DFT results

manganese zinc germanide (Mn2Zn6Ge) in C2/m / r2SCAN / largest spin moment within a sphere 3.62 μB
HfMnZn17 intermetallic in R3m / r²SCAN + SOC / magnetic anisotropy constant -0.11 MJ/m³ / magnetic anisotropy energy -0.19 meV per magnetic atom / spin magnetisation 0.17 T
Mg6PdCu intermetallic in I4/mmm / r2SCAN / bulk modulus 54 GPa
Sc4TaRu5 intermetallic in P4/mmm / r2SCAN / electrons per atom (filled shells, Sc 3d) 1.8 / band centre from the Fermi level (filled shells, Sc 3d) -1.86 eV / electrons per atom (filled shells, Ta 5d) 3.7 / band centre from the Fermi level (filled shells, Ta 5d) -3.20 eV / electrons per atom (filled shells, Ru 4d) 7.5 / band centre from the Fermi level (filled shells, Ru 4d) -1.99 eV
YTiIr intermetallic in P4/nmm / r2SCAN / formation energy -0.78 eV/atom
VCr2Ir5 intermetallic in Immm / r2SCAN / permittivity at 633 nm (ε1) 0.71 / permittivity at 633 nm (ε2) 41
LaAu5Zn intermetallic in I-4m2 / r2SCAN / absorption of a small sphere in water (400 to 700 nm) 22 μm²/μm³ / absorption of a small sphere in water (700 to 1350 nm) 5.3 μm²/μm³
Ag4CdGe2S7 in Cc / r²SCAN + SOC / valence spin splitting 4 meV / conduction spin splitting 0.00 meV
Ir5Sn7 intermetallic in I4mm / r2SCAN / formation energy -0.27 eV/atom
manganese tin oxide (MnSnO4) in Cmmm / r²SCAN+U / distance to the next valence band of its spin 0.38 eV
V3Fe4Zn intermetallic in R-3m / r2SCAN / formation energy -0.04 eV/atom
strontium gold germanide (Sr3Au2Ge2) in C2/m / r2SCAN / states at the Fermi level per eV per atom of its element (Sr 4d) 0.38 / states at the Fermi level per eV per atom of its element (Au 5d) 0.058 / states at the Fermi level per eV per atom of its element (Ge 4s) 0.019 / states at the Fermi level per eV per atom of its element (Ge 4p) 0.60